DFT results

According to HSE06 on r2SCAN geometries, a Zn atom (bonded to 4 O and 1 H; to 4 O without the defect; 2.22 Å from the defect) at an O vacancy holding two H (charge +2; as one H on metal and a hydroxyl; the missing O was bonded to 2 In and 2 Zn; nearest metals In at 2.0 Å, In at 2.2 Å, Zn at 2.2 Å, Zn at 2.3 Å and Ga at 3.4 Å) in amorphous InGaZnO4 of low density (5.24 g/cm³) (remark: such values missed their lab check; a learned potential made the glass) has a ⁶⁷Zn quadrupolar coupling constant C_Q of -33.9 MHz.

At the PBEsol level, the band of the Hf-Cl stretch of Cl bonded to Hf (2 modes per cell) at the reacting site after the step O-HfCl3* + H2S → O-HfCl2(SH)* + HCl (earlier: HfCl4 binds at O-H and loses Cl as HCl) on α-cristobalite SiO2(101) with 4.9 single silanols per nm² (1.6 nm² cell) (remark: the product may have lower forms) shows a mean length of the bonds involved in the stretch of 2.341 Å.

According to r²SCAN, an O atom (bonded to 1 In, 1 Ga and 1 Zn; 3.05 Å from the defect) at an O vacancy (charge 0; the missing O was bonded to 2 Ga and 1 Zn; nearest metals Ga at 1.6 Å, Ga at 1.6 Å, Zn at 2.4 Å, Zn at 3.2 Å and Zn at 3.6 Å) in a-In–Ga–Zn–O with cation ratio In:Ga:Zn = 1:1:2 (remark: such values missed their lab check; a learned potential made the glass) has a ¹⁷O quadrupolar coupling constant C_Q of 5.26 MHz and an electric-field-gradient (EFG) asymmetry η of 0.52.

At the r2SCAN+rVV10//rev-vdW-DF2 level, the reaction SiH4* → SiH3* + H* on Ni-terminated δ-Ni2Si(100) (axes b < a < c) precovered with 1.9 (EtCp) per nm² (1.57 nm² cell) (remark: the same calculation in rev-vdW-DF2 missed its lab check on clean surfaces' barriers; the clean surface's cell may differ in width) shows a ΔE<sub>TS</sub> relative to the clean surface (gas-phase reference for both) of 0.37 eV.

According to r²SCAN, the point defect Li<sub>i</sub> in WO<sub>3</sub> in P2<sub>1</sub>/c, #14 has a Li–O nearest-neighbour bond length for charge +1 of 2.09 Å.

At the r²SCAN level, an O<sub>i</sub>-H<sub>i</sub> pair in monoclinic HfO<sub>2</sub> (charge -1, C1 symmetry, local vibrational mode: the 2nd highest of 3, a bend or wag of H across its bond to O) shows an isotopic shift in harmonic frequency when the defect's ¹⁶O is replaced by ¹⁸O of -1.7 cm^-1.

According to HSE06, substitutional F at the O site in a-InGaZnO with In:Ga:Zn = 2:3:1 (at an O site with original bond lengths of 1.84 and 1.87 Å (Ga–O) and 2.07 Å (In–O)) (remark: a learned potential made the glass; not checked against measurements; one site in one model; includes a lasting rearrangement of the glass) has a charge-state transition level (+/-) under the CBM of -0.63 eV.

At the r²SCAN level, Pt2Mo-type VNi<sub>2</sub> (remark: not checked against measurements) shows a ballistic conductance per unit area across the (111) plane of 1.33 ×10¹⁵ S/m² and an orientation-averaged ballistic conductance per unit area of 1.10 ×10¹⁵ S/m².

At the PBEsol + Landauer transport level, an interstitial C solute at the symmetric Σ5 (210) grain boundary with tilt axis [001] in CsCl-structure NiAl (number of solute atoms per unit GB area = 2.73 nm⁻²) (remark: the same calculation in r2SCAN missed its lab check on pure metals' clean boundaries; may not be converged) shows an additional specific resistance due to the solute of -0.019 fΩ m², a specific resistance of 0.764 fΩ m², a mean probability of electron backscattering at the interface of 43.9 % and a G/A (Landauer) of 0.5742 ×10¹⁵ S/m².

According to B2GP-PLYP-D3(BJ)//ωB97X-D3(BJ), the GaF<sub>2</sub>⁺ + H + 2e⁻ channel in electron ionization of gaseous GaHF<sub>2</sub> (remark: not checked against measurements) has a 0 K thermochemical limit for the reaction of 12.57 eV.

According to r²SCAN, the Σ21 [-111] symmetric tilt grain boundary with a (541) boundary plane in fcc silver (remark: not checked against measurements; may depend on the cell's size) has a work of separation of 1.68 J m⁻².

At the r²SCAN level, Zr at the Σ3 (111)[1-10] symmetric tilt grain boundary of bcc Mo (preferred segregation site, areal solute density 1/0.69 nm⁻²) shows a nearest Mo neighbour distance from the Zr solute of 2.74 Å, a Bader partial charge of the Zr impurity atom of 1.29 e and a Voronoi volume V<sub>V</sub> of solute Zr of 18.6 Å³.

According to LDA, polar orthorhombic ZrO<sub>2</sub> (space group 29) with cation-site Y at 6.25% and compensating O vacancies on 1.56% of the O sublattice (polar-phase (111) in-plane lattice, ε<sub>∥</sub> = -2%, this phase in its lowest-energy epitaxial orientation, single quasirandom Zr<sub>30</sub>Y<sub>2</sub>O<sub>63</sub> supercell) (remark: not checked against measurements) has a relative energy with respect to the ferroelectric Pca2_1 film of -0.6 meV per formula unit.

According to RPBE ΔSCF on r2SCAN+rVV10 geometries, an In atom (bonded to 3 C, and to 3 Cu of the surface) of intact adsorbed InMe3 on bare Cu(111) (coverage 1.14 per nm²) (remark: not checked against measurements; at best metastable, as a reacted form is lower) has a core-level In 3d5/2 binding-energy shift (relative to In bonded to 3 C in gaseous InMe3, after adding the adsorbate-free surface's work function) of -2.70 eV.

At the TASK level, oxygen vacancy near the a-Al<sub>2</sub>O<sub>3</sub>/a-InGaZn<sub>4</sub>O<sub>7</sub> interface (5.2 Å from interface 1 in a-Al<sub>2</sub>O<sub>3</sub>, coordinated by 3 Al) (remark: one site in one model; shallow levels aren't counted; a nearby site is lower; a lower state of another sort isn't counted; includes a wider rearrangement of the stack; a lower structure may be missing) shows a stable charge state across the a-InGaZn<sub>4</sub>O<sub>7</sub> band gap of 2 e.

At the HSE06 level, the point defect Be<sub>Sn</sub> in rutile SnO<sub>2</sub> (remark: the host's gap may be too narrow) shows a charge-state transition level (2+/+) referenced to the VBM of 1.14 eV, a charge-state transition level (2+/+) under the CBM of 1.72 eV, a charge-state transition level (-/2-) referenced to the VBM of 1.60 eV and a charge-state transition level (-/2-) under the CBM of 1.27 eV.

According to ωB97M-V//ωB97X-D3(BJ), the gas-phase dissociative ionization e⁻ + LaFCl2 → LaFCl⁺ + Cl + 2 e⁻ (remark: not checked against measurements) has a 0 K thermochemical limit for the reaction of 11.12 eV.

According to LAK on r2SCAN geometries, a Ga atom (bonded to 4 O; 3.56 Å from the defect) at an O vacancy holding one H (charge -1; as H on metal; the missing O was bonded to 2 In and 1 Ga; nearest metals In at 2.0 Å, In at 2.3 Å, Ga at 2.4 Å, Ga at 3.0 Å and Zn at 3.5 Å) in amorphous In-Ga-Zn oxide (In:Ga:Zn = 3:1:2) (remark: such values missed their lab check; a learned potential made the glass; metals trap two of the electrons, and in HSE06 such forms are almost never as stable as charge +1) has a C_Q (e²qQ/h) of ⁷¹Ga of 22.4 MHz.

According to scalar-relativistic r2SCAN, a pair of neutral He and Hf atoms in vacuum (lowest electronic state found, relative to the separated-atom limit) (remark: not checked against measurements) has an energy relative to the separated atoms at R = 0.1 Å of 8958.7 eV, an energy relative to the separated atoms at R = 0.125 Å of 6136.8 eV, an energy relative to the separated atoms at R = 0.15 Å of 4401.4 eV, an energy relative to the separated atoms at R = 0.2 Å of 2448.6 eV, an energy relative to the separated atoms at R = 0.25 Å of 1479.8 eV and an energy relative to the separated atoms at R = 0.3 Å of 960.2 eV.

According to scalar-relativistic r2SCAN, a pair of neutral Cu and Se atoms in vacuum (vs. E<sub>cm</sub>, classical scattering on the repulsive part of V(r), lowest state found) (remark: not checked against measurements) has a σ<sub>MT</sub>(E = 100 eV) of 3.59 Å², a σ<sub>MT</sub>(E = 300 eV) of 2.32 Å², a σ<sub>MT</sub>(E = 1000 eV) of 1.30 Å² and a σ<sub>MT</sub>(E = 3000 eV) of 0.661 Å².

According to scalar-relativistic ωB97M-V, a pair of neutral F and Na atoms in vacuum (lowest electronic state found, relative to the separated-atom limit) (remark: not checked against measurements) has an energy relative to the separated atoms at R = 0.35 Å of 720.7 eV, an energy relative to the separated atoms at R = 0.4 Å of 504.4 eV, an energy relative to the separated atoms at R = 0.45 Å of 359.7 eV, an energy relative to the separated atoms at R = 0.5 Å of 261.3 eV, an energy relative to the separated atoms at R = 0.6 Å of 145.9 eV and an energy relative to the separated atoms at R = 0.7 Å of 88.25 eV.

According to r2SCAN+rVV10, polar orthorhombic (Pca21) Hf0.5Zr0.5O2 with Gd on 6.25% of the cation sites and compensating vacancies on 1.56% of the O sites (stress-free, one quasi-random Hf15Zr15Gd2O63 cell, uniform polarization reversal through the tetragonal structure) (remark: not checked against measurements; the tetragonal structure is distorted) has a ferroelectric switching energy barrier of 50.4 meV per formula unit, a relative energy of the reversed state (initial state = 0, dopants not redistributed) of 21.9 meV per formula unit and a P<sub>s</sub> = ΔP/2 along the c axis of 48.7 μC/cm2.

At the HSE06 level, Li on Mg's site in MgO in Fm-3m (in its lowest form at each charge) (remark: not checked against measurements) shows a charge-state transition level (+/0) referenced to the VBM of 0.04 eV, a ∂(ε(+1/0) − E<sub>VBM</sub>)/∂P of -8 meV/GPa and a ∂(E<sub>CBM</sub> − ε(+1/0))/∂P of 72 meV/GPa.

According to rev-vdW-DF2, a single titanium solute atom on a substitutional site 1.2 Å below the (110) surface of rhodium (remark: this method missed its lab check on pure metals) has an E<sub>f</sub>(Ti_Rh) with respect to solid Ti and Rh of -2.66 eV and a seg. energy (ref. like site at depth 5.2 Å, negative favors this site) of -0.17 eV.